Computed values

Compound  Case  Theory  Remark  ¹⁷O quadrupole coupling C_Q (eQV_zz/h) [MHz]  EFG tensor asymmetry
amorphous InGaO_x (In/Ga = 1/5)  O atom (bonded to 3 Ga; 2.95 Å from the defect) at interstitial H (charge -1; as H on metal; nearest metals Ga at 1.7 Å, In at 2.0 Å, Ga at 3.1 Å, Ga at 3.2 Å and Ga at 3.2 Å)  r²SCAN  such values missed their lab check; a learned potential made the glass; usually not the lowest form at this charge; includes a lasting rearrangement of the glass  4.86  0.16